compound  symmetry  functional  result
VSbF8  P-1, no. 2  r2SCAN+rVV10  density 4.06 g/cm³; energy above competing phases 9 meV/atom; cohesive energy 4.29 eV/atom
FeTh2N4  I4/mmm  DFT-PBEsol  shear modulus 124 GPa; Young's modulus 316 GPa